First-principles data

r²SCAN + spin-orbit coupling gives electrons in CsSi(P2O7)F (P21) a Seebeck coefficient α for a doping density of 1e+18/cm³ at 600 K of -501 μV K⁻¹, a Seebeck coefficient α for a doping density of 1e+19/cm³ at 600 K of -305 μV K⁻¹ and a Seebeck coefficient α for a doping density of 1e+20/cm³ at 600 K of -129 μV K⁻¹. r²SCAN + spin-orbit coupling predicts that electrons in AgPSe (Pnma) (remark: The undoped crystal's own electrons and holes change the coefficient by 10 μV/K or more up to 10²⁰ per cm³ at 300 K, up to 10²¹ at 600 K and up to 10²¹ at 900 K, and the second set's often at heavier doping and lower temperature too. Those values hang on the overlap, and on giving electrons and holes the same relaxation time. r2SCAN can close a real gap. HSE06 gives these bands a gap of 0.02 eV) has a Seebeck coefficient α for a doping density of 1e+18/cm³ at 600 K of -40 μV K⁻¹, a Seebeck coefficient α for a doping density of 1e+19/cm³ at 600 K of -41 μV K⁻¹, a Seebeck coefficient α for a doping density of 1e+20/cm³ at 600 K of -50 μV K⁻¹ and a Seebeck coefficient α for a doping density of 1e+21/cm³ at 600 K of -53 μV K⁻¹. HSE06 + spin-orbit coupling predicts that hole transport in ordered Ba0.8Sr0.2O (I4/m, #87) has a Seebeck coefficient α for a doping density of 1e+18/cm³ at 600 K of 734 μV K⁻¹, a Seebeck coefficient α for a doping density of 1e+19/cm³ at 600 K of 536 μV K⁻¹, a Seebeck coefficient α for a doping density of 1e+20/cm³ at 600 K of 341 μV K⁻¹ and a Seebeck coefficient α for a doping density of 1e+21/cm³ at 600 K of 170 μV K⁻¹. r²SCAN + spin-orbit coupling predicts that conduction-band electrons in Ag3SbSe4 (I-42m, #121) (remark: The undoped crystal's own electrons and holes change the coefficient by 10 μV/K or more up to 10¹⁸ per cm³ at 300 K, up to 10¹⁹ at 600 K and up to 10²⁰ at 900 K, and the second set's often at heavier doping and lower temperature too. Those values hang on the gap, and on giving electrons and holes the same relaxation time. r2SCAN can close a real gap. HSE06 gives these bands a gap of 0.45 eV) has a Seebeck coefficient α for a doping density of 1e+18/cm³ at 600 K of -55 μV K⁻¹, a Seebeck coefficient α for a doping density of 1e+19/cm³ at 600 K of -95 μV K⁻¹ and a Seebeck coefficient α for a doping density of 1e+20/cm³ at 600 K of -111 μV K⁻¹. r²SCAN + spin-orbit coupling gives conduction-band electrons in CsTcO4 (Pnma, #62) (remark: The electrons are so heavy that they may hop rather than move in bands, which the calculation assumes) a Seebeck coefficient α for a doping density of 1e+18/cm³ at 600 K of -810 μV K⁻¹, a Seebeck coefficient α for a doping density of 1e+19/cm³ at 600 K of -611 μV K⁻¹, a Seebeck coefficient α for a doping density of 1e+20/cm³ at 600 K of -414 μV K⁻¹ and a Seebeck coefficient α for a doping density of 1e+21/cm³ at 600 K of -222 μV K⁻¹. r²SCAN + spin-orbit coupling gives hole transport in BaLa2ZnO5 (I4/mcm, #140) a Seebeck coefficient α for a doping density of 1e+18/cm³ at 600 K of 686 μV K⁻¹, a Seebeck coefficient α for a doping density of 1e+19/cm³ at 600 K of 489 μV K⁻¹, a Seebeck coefficient α for a doping density of 1e+20/cm³ at 600 K of 297 μV K⁻¹ and a Seebeck coefficient α for a doping density of 1e+21/cm³ at 600 K of 133 μV K⁻¹. HSE06 + spin-orbit coupling predicts that hole transport in BiB3O6 (Pca21, #29) has a Seebeck coefficient α for a doping density of 1e+18/cm³ at 600 K of 769 μV K⁻¹, a Seebeck coefficient α for a doping density of 1e+19/cm³ at 600 K of 571 μV K⁻¹, a Seebeck coefficient α for a doping density of 1e+20/cm³ at 600 K of 373 μV K⁻¹ and a Seebeck coefficient α for a doping density of 1e+21/cm³ at 600 K of 182 μV K⁻¹. HSE06 + spin-orbit coupling predicts that conduction-band electrons in HfSnO3 (R-3, #148) has a Seebeck coefficient α for a doping density of 1e+18/cm³ at 600 K of -728 μV K⁻¹, a Seebeck coefficient α for a doping density of 1e+19/cm³ at 600 K of -530 μV K⁻¹, a Seebeck coefficient α for a doping density of 1e+20/cm³ at 600 K of -332 μV K⁻¹ and a Seebeck coefficient α for a doping density of 1e+21/cm³ at 600 K of -134 μV K⁻¹. r²SCAN + spin-orbit coupling predicts that conduction-band electrons in Li4P4O8N4H4·4H2O (P-1, #2) has a Seebeck coefficient α for a doping density of 1e+18/cm³ at 600 K of -516 μV K⁻¹, a Seebeck coefficient α for a doping density of 1e+19/cm³ at 600 K of -319 μV K⁻¹ and a Seebeck coefficient α for a doping density of 1e+20/cm³ at 600 K of -141 μV K⁻¹. r²SCAN + spin-orbit coupling predicts that hole transport in BaLaAgTe2Se (Cmcm, #63) has a Seebeck coefficient α for a doping density of 1e+18/cm³ at 600 K of 588 μV K⁻¹, a Seebeck coefficient α for a doping density of 1e+19/cm³ at 600 K of 392 μV K⁻¹, a Seebeck coefficient α for a doping density of 1e+20/cm³ at 600 K of 207 μV K⁻¹ and a Seebeck coefficient α for a doping density of 1e+21/cm³ at 600 K of 69 μV K⁻¹. r²SCAN + spin-orbit coupling gives holes in SrAgAlF6 (P-31c) (remark: The holes are so heavy that they may hop rather than move in bands, which the calculation assumes) a Seebeck coefficient α for a doping density of 1e+18/cm³ at 600 K of 880 μV K⁻¹, a Seebeck coefficient α for a doping density of 1e+19/cm³ at 600 K of 682 μV K⁻¹, a Seebeck coefficient α for a doping density of 1e+20/cm³ at 600 K of 483 μV K⁻¹ and a Seebeck coefficient α for a doping density of 1e+21/cm³ at 600 K of 284 μV K⁻¹. HSE06 + spin-orbit coupling predicts that conduction-band electrons in Cu2HgSiSeS3 (Cm, #8) has a Seebeck coefficient α for a doping density of 1e+18/cm³ at 600 K of -382 μV K⁻¹, a Seebeck coefficient α for a doping density of 1e+19/cm³ at 600 K of -196 μV K⁻¹ and a Seebeck coefficient α for a doping density of 1e+20/cm³ at 600 K of -81 μV K⁻¹.